Calculated properties

monoclinic ZrO2 in P21/c, La on Zr's site next to Ta on Zr's site, charge +1, spin 1/2, about C1 symmetry, nucleus: Zr with 7 O at 2.03 to 2.27 Å, 2.27 Å from the atom with the most spin by r2SCAN on HSE06 geometries (remark: a lower, rearranged state exists) -> net unpaired spin inside the atomic Voronoi polyhedron -0.005 electrons
H2O2 adsorbed on Rh(111) precovered with 1.3 hfac per nm², 1.57 nm² cell, hfac: hexafluoroacetylacetonate by RPBE//rev-vdW-DF2 (remark: the same calculation in rev-vdW-DF2 missed its lab check on clean surfaces; an adsorbed state may be short-lived) -> chemisorption or physisorption energy (negative if bound) -0.32 eV
a-InGaZnO (In:Ga:Zn = 10:1:1), O atom (bonded to 4 In; 2.82 Å from the defect) at an O vacancy holding one H (charge -1; as H on metal; the missing O was bonded to 4 In; nearest metals In at 2.0 Å, In at 2.5 Å, In at 2.5 Å, Ga at 2.7 Å and In at 3.2 Å) by HSE06 on r2SCAN geometries (remark: such values missed their lab check; a learned potential made the glass; it may ionize in a larger cell; metals trap two of the electrons, and in HSE06 such forms are almost never as stable as charge +1; includes a lasting rearrangement of the glass; the sign means little, as η is near 1) -> ¹⁷O quadrupolar coupling constant C_Q 2.86 MHz
lanthanum-doped Hf0.25Zr0.75O2, antipolar orthorhombic phase (Pbca), 6.25% of cation sites doped, 1.56% of oxygen sites vacant as compensation, stress-free, Zr23Hf7La2O63 SQS supercell, one configuration by r2SCAN (remark: not checked against measurements) -> short lattice constant of the pseudocubic cell 5.065 Å, length of the middle pseudocubic axis 5.135 Å, longest pseudocubic axis 5.290 Å
CuI in F-43m, under uniaxial tension along [111], all other stress components relaxed by HSE06 on r2SCAN geometries (remark: on a coarse k-mesh that may miss the band edges) -> E_g at the highest stress reached with r2SCAN 2.11 eV
Zn4SeS3 in P-43m, gold on the zinc site, chemically ordered alloy by HSE06 -> most positive stable charge 1 e, lowest stable charge state -1 e
gaseous CHF2O, name: difluoromethoxy radical by binary-encounter-Bethe (BEB) theory on G0W0 levels//ωB97X-D3(BJ) (remark: not checked against measurements) -> total electron ionization cross section at 15 eV 0.0535 Å², total electron ionization cross section at 20 eV 0.710 Å², total electron ionization cross section at 30 eV 2.43 Å², total electron ionization cross section at 50 eV 4.41 Å², total electron ionization cross section at 70 eV 5.26 Å², total electron ionization cross section at 100 eV 5.65 Å²
wurtzite ZnO in P63mc, B on O's site, charge +3, B relaxed off the site, like an interstitial beside a vacancy by HSE06 (remark: from a small supercell, whose images affect the defect strongly; the force constants are rough) -> on-site spring constant k_min of boron in the most compliant direction 14.0 eV/Å², B self-force constant in the principal direction of intermediate stiffness 37.9 eV/Å², on-site IFC of B (stiffest axis) 49.1 eV/Å²
OH-terminated amorphous InGaZnO4 (6.9 OH nm⁻²), N atom (in C8H19N2Ta; bonded to 2 C and Ta) of the adsorbed product of the step O-H* + O-Ta(NtBu)(NEt2)2* → (O)2Ta(NtBu)(NEt2)* + HNEt2 (earlier: Ta(NtBu)(NEt2)3 binds at O-H and loses NEt2 as HNEt2), θ = 0.86 nm⁻² by r2SCAN on r2SCAN+rVV10 geometries (remark: one small patch, and a learned potential made the glass; the surface is metastable, as it has a lower form; the product may have lower forms) -> atoms-in-molecules (AIM) charge on N in the ground state -1.26 e, net Bader charge of the core-ionized nitrogen atom, core-hole charge included -1.17 e, adsorbate's uptake of Bader electrons in response to core ionisation (overstates the charge transfer) 0.20
sp²-bonded amorphous phase of BN, reaction B-N + HCl → B-Cl + H-N of one molecule with one B-N bond, at one 1.51 Å B–N bond chosen for a low-energy product, with the attacked B bonded to 3 N and the leaving N bonded to 3 B at 105° and 135° to the bond, in the product by r2SCAN+rVV10 (remark: the glass is a bond-switching model; the molecule splits at another bond first) -> Bader charge on the attacked B atom 2.22 e, Bader charge on the leaving N atom -1.91 e, QTAIM charge of the molecule's Cl atom -0.74 e, partial charge (Bader) on the transferred H 0.42 e
reaction Al(CH3CH(CH2)CH3)3Cl* + Cu* → Al(CH3CH(CH2)CH3)2Cl* + Cu(CH3CH(CH2)CH3)* on Al/Cu-terminated θ-CuAl2(101) by harmonic transition-state theory on r2SCAN+rVV10//rev-vdW-DF2 (remark: the same calculation in rev-vdW-DF2 missed its lab check on barriers; only an estimate, as no saddle converged) -> log10 of the forward rate constant in site⁻¹ s⁻¹ at 200 °C and unit coverages 7.4, log10 of the forward rate constant in site⁻¹ s⁻¹ at 300 °C and unit coverages 8.4, log10 of the forward rate constant in site⁻¹ s⁻¹ at 400 °C and unit coverages 9.2
clean (10-10) surface of GaN, surface Ga atom (bonded to 3 N, and to Cl of the adsorbate; 0.1 Å above the adsorbate-free surface's top heavy atom) beside reacted Cl2 (split into Cl (on N) and Cl (on Ga)), θ = 1.01 nm⁻² by HSE06 ΔSCF on r2SCAN+rVV10 geometries (remark: its lab check passed, but had no case like this; its calibration, in a metal, may not carry over; other products may be lower) -> BE(Ga 2p3/2) relative to E_vac of the surface prior to adsorption (single-line experimental calibration) 1122.31 eV
a Ga vacancy near the interface of SiO2 on the polar faces of GaN, 3.9 Å into the GaN from interface 2, the N face, (000-1), of GaN against SiO2, at a site bonded to 4 N by r2SCAN (remark: one site in one model; the defect moves or rebonds away from this site; not converged with the cell's size; the same calculation in HSE06 missed its lab check) -> effective correlation energy U (negative for negative-U behavior), charge state +1 -0.49 eV
low-cristobalite SiO2(101) (single-silanol coverage: 4.9 nm⁻²), band of the antisymmetric Ti-O stretch of O bonded to C and Ti (mixed with the O-C stretch of CH3 bonded to O; one mode per cell) at the reacting site after the step Hf-O-H* + Ti(OMe)4 → Hf-O-Ti(OMe)3* + MeOH (earlier: HfCl4 binds at O-H and loses Cl as HCl, then H2O replaces the grafted group's Cl with OH, releasing HCl (three times)), in-plane cell area of 1.6 nm² by r2SCAN+rVV10 (remark: the product may have lower forms) -> mean length of the bonds involved in the stretch 1.783 Å, bond-parallel Cartesian force constant k_∥ between the two bonded atoms 23.9 eV/Å², contribution of the assigned motion to the band 70 %
a P vacancy with added O near the interface of Al2O3 on In-terminated InP(001), 2.0 Å into the InP from interface 1, the upper cation-terminated (001) face of InP against Al2O3 by r2SCAN (remark: one site in one model; includes a wider rearrangement of the stack; the same calculation in HSE06 missed its lab check) -> thermodynamic charge-state transition energy (+1/-1) from the valence band top of InP 0.74 eV
C in Fd-3m, aluminum substitutional paired with the vacancy, μ_tot(q = +1) = 0 μB, μ_tot(q = 0) = 1 μB by r2SCAN (remark: this method missed its lab check) -> (+/0) CTL above the VBM 0.32 eV, (+/0) CTL below the CBM 4.04 eV
the reaction WCl5(g) + 5 SiH(CH3)3(g) → W(s) + 5 SiCl(CH3)3(g) + 5/2 H2(g) by optB88-vdW//rev-vdW-DF2 (remark: this method missed its lab check, putting depositions too far uphill) -> reaction energy from total electronic energies -4.21 eV, reaction free energy ΔG(T = 200 °C, p_i = 1 bar for each gas) -4.87 eV, reaction free energy ΔG(T = 300 °C, p_i = 1 bar for each gas) -4.98 eV, reaction free energy ΔG(T = 400 °C, p_i = 1 bar for each gas) -5.11 eV
aqueous Si–N cleavage of the Si(NH2)2(OH)-NHSiH3 cluster model of SiN_x with water as the reactant and H2SO4 as the promoter, microsolvated by 3 additional H2O, c(preassociated etchant) = 1 mol/L, associative path by LC-ωPBE-D3(BJ)/SMD//B3LYP-D4 (remark: this method missed its lab check) -> ΔG(isolated reactants → H-transfer TS4) at 25 °C -65.9 kJ/mol, Gibbs free energy of the fourth intermediate (adduct) relative to the separated reactants at 25 °C -62.6 kJ/mol
4H-SiC(0001), with one OH on each top Si atom, gain peak (mostly the O-H stretch of weakly hydrogen-bonded OH bonded to Si) in the infrared difference spectrum (after less before, reacting groups only, field normal to the surface, 20 cm-1 line width) of the step O-H* + MoO2Cl2 → O-MoO2Cl* + HCl, 1.0 nm² cell by r2SCAN+rVV10 (remark: not checked against measurements; an idealized termination; the product may have lower forms) -> per-cell gain in infrared absorption intensity, given as that of one equally tall line 49 km/mol
hydroxylated (-111) surface of monoclinic HfO2 (2.3 terminal OH/nm², 2.3 bridging OH/nm², 2.3 H2O/nm²), C atom (in C6H18N3Zr; bonded to 3 H and N; one of 6 alike) of the adsorbed product of the step O-H* + Zr(NMe2)4 → O-Zr(NMe2)3* + HNMe2, θ = 0.76 nm⁻² by HSE06 ΔSCF on r2SCAN+rVV10 geometries (remark: its lab check passed, but had no case like this; the product may have lower forms) -> BE(C 1s) relative to E_vac of the surface prior to adsorption (single-line experimental calibration) 290.48 eV
SiH2Cl2 adsorbed on the Si-terminated (10-12) face of TaSi2 after preadsorption of 3.9 N(CH3)2 species per nm², in-plane cell area 1.53 nm² by optB88-vdW//rev-vdW-DF2 (remark: the same calculation in rev-vdW-DF2 missed its lab check on clean surfaces; an adsorbed state may be short-lived; it may split as it lands; it binds differently on the clean surface) -> adsorption energy relative to that on the clean surface (positive = destabilized) 0.25 eV
dissociation of adsorbed SiH2I2 into adsorbed SiH2I and I on the Ni-covered, Si-terminated NiSi2(111) surface (15.6 Ni nm⁻²), in-plane cell area 1.15 nm² by harmonic transition-state theory on rev-vdW-DF2 (remark: this method missed its lab check on clean surfaces' barriers; an adsorbed state may be short-lived; it may split as it lands) -> log10 k_f(200 °C) in s⁻¹ 12.0, log10 k_f(300 °C) in s⁻¹ 12.1, log10 k_f(400 °C) in s⁻¹ 12.1
theta-Al2O3, oxygen vacancy paired with an oxygen vacancy, charge +1, spin 1/2, on the O site with 3 Al at a mean 1.83 Å and the O site with 3 Al at a mean 1.79 Å, about C1 symmetry, nucleus: Al with 3 O at 1.77 to 1.82 Å, 2.62 Å from the atom with the most spin by HSE06 (remark: this charge is never the stable one) -> ²⁷Al C_Q 9.87 MHz, η_Q 0.13, net unpaired spin inside the atomic Voronoi polyhedron 0.082 electrons, spin-up minus spin-down s occupation in the atom's PAW sphere 0.014 electrons, local p-channel spin population (PAW-sphere projection) 0.016 electrons, d-orbital spin population in the atom's PAW sphere 0.001 electrons
surface reaction CH3CHCH2_ads → CH2CHCH2_ads + H_ads on single-crystal Ir(100) by rev-vdW-DF2 -> C-H separation at the saddle point for the dissociating bond 1.44 Å, ν‡ (magnitude of the imaginary frequency, fixed slab) 812 cm-1, total net Bader charge of the adsorbed species in the TS geometry -0.07 e, ZPE correction to the forward barrier -0.13 eV